- ZnTe (110) surface, 4.3 Å slab: PBE0@PBE CBM depth below vacuum 2.31 eV [measured: ZnTe (zincblende, F-43m): electron affinity 3.53 eV]
- KO3Br (11-20) surface (R3m, #160), 14.8 Å slab: PBE+D4 CBM depth below vacuum 2.81 eV
- VZrP (001) surface (Pnma, #62), 3.9 Å slab: DFT (LDA) density of states N(E) averaged over approximately EF ± 0.2 eV 1.071 states/eV per atom
- antifluorite Li2Se (111) surface, 17.2 Å slab: PBEsol+D3 ionization energy 4.39 eV
- SnGeSi2C4 (Pm, #6), neutral Ge antisite on the Sn site, relative to the pure elements, supercell of 32 atoms: DFT-PBEsol formation energy E_f -1.36 eV
- Zn2Mg2SiGeS8 (C2/m, #12): DFT-r2SCAN (remark: doubtful: the gap is so narrow that the bands may be inverted) effective mass of electrons 0.43 m_e
- SnGeO4 (Cmmm, #65), Si replacing Ge, substitution level 1/4: mBJ calculated widest band gap in the vicinity of the Fermi level 2.934 eV, calculated energy gap between occupied and unoccupied states 2.934 eV
- permingeatite (Cu3SbSe4), (100) slab, 14.3 Å slab: DFT-r2SCAN work function 5.20 eV